First-principles data

Q: What does DFT-r2SCAN give for HfPtSi (F-43m) (temperature: 300)?
A: The largest principal value of the r2SCAN BTE lattice thermal conductivity tensor at room temperature is 22.87 W m-1 K-1, the directionally averaged lattice thermal conductivity κl at room temperature for a monoisotopic composition (Peierls–Boltzmann equation, r2SCAN) is 23.53 W m-1 K-1, the Γ_4ph/Γ_total of heat-carrying phonons at room temperature (r2SCAN, BTE) is 6.2 %, the mean free path above which phonons carry half of the heat at room temperature (Boltzmann transport, r²SCAN) is 103.7 nm, the phononic thermal conductivity κph parallel to the crystallographic a axis at room temperature from the BTE at the r2SCAN level is 22.87 W m-1 K-1 and the κL along b at room temperature (r2SCAN, phonon BTE) is 22.87 W m-1 K-1.

Task: estimate the DFT-r2SCAN result for Gd3PS3 (Pm-3m) (temperature: 300) (remark: without scattering by spins).
Answer: largest principal value of the r2SCAN BTE lattice thermal conductivity tensor at room temperature 6.03 W m-1 K-1, directionally averaged lattice thermal conductivity κl at room temperature for a monoisotopic composition (Peierls–Boltzmann equation, r2SCAN) 6.08 W m-1 K-1, phononic thermal conductivity κph parallel to the crystallographic a axis at room temperature from the BTE at the r2SCAN level 6.03 W m-1 K-1, κL along b at room temperature (r2SCAN, phonon BTE) 6.03 W m-1 K-1 and lattice thermal conductivity along [001] at room temperature obtained by solving the BTE with r2SCAN force constants 6.03 W m-1 K-1